First-principles data

compound; symmetry; theory; average volume per atom [A^3/atom]
Ti2IrSi5; C222; DFT (PBEsol); 13